First-principles data

Au2ZnSnS4 [I-42m] by SCAN -> volume per atom 22 Å³ per atom